Calculated properties

C11H7NO6 (space group P-1)
functional: r²SCAN+rVV10
volume: 9.8 Å³/atom

Cs2UBr6Cl (space group R-3)
functional: r²SCAN+U
volume: 40.4 Å³/atom

La2TaN3 (space group C2/c)
functional: r²SCAN
volume: 16.6 Å³/atom

PaSiB (space group P-6m2)
functional: r²SCAN
volume: 15.1 Å³/atom

Bi2TaO5F (space group Pca21)
functional: r²SCAN
volume: 13.6 Å³/atom

Ba2RhCu2 (space group R-3m)
functional: r²SCAN+rVV10
volume: 30.0 Å³/atom

PdV2S6 (space group C2/m)
functional: r²SCAN+rVV10
volume: 17.6 Å³/atom

K2ZnSiTe4 (space group I-42m)
functional: r²SCAN+rVV10
volume: 31.1 Å³/atom

Na4MnGe2Se6 (space group C2)
functional: r²SCAN
volume: 24.2 Å³/atom

SmCdGa (space group P-62m)
functional: r²SCAN
volume: 22.9 Å³/atom

Y2Sc6Zr (space group P-62m)
functional: r²SCAN
volume: 26.3 Å³/atom

InSnIBr4 (space group C2/m)
functional: r²SCAN+rVV10
volume: 40.0 Å³/atom